- pristine α-Al2O3(0001), surface Al atom (bonded to 5 O; 1.6 Å below the adsorbate-free surface's top heavy atom) beside reacted NbCl5 (split into Cl4Nb (on Al and O) and Cl (on Al)), coverage = 0.73/nm2: r2SCAN+rVV10 (remark: other products may be lower) Al-O bond length (min) 1.77 Å, max. Al-O bond distance 1.99 Å